Calculated properties

HSE06 on r²SCAN geometries gives an O atom (bonded to 2 In and 2 Zn; 2.71 Å from the defect) at an O vacancy holding one H (charge +1; as H on metal; the missing O was bonded to 3 In and 1 Zn; nearest metals In at 1.8 Å, In at 2.5 Å, In at 2.8 Å, In at 2.9 Å and Zn at 3.0 Å) in low-density a-InGaZnO4 model with ρ = 5.53 g·cm⁻³ (remark: such values missed their lab check; a learned potential made the glass) a ¹⁷O quadrupole coupling constant (C_Q) of -1.37 MHz.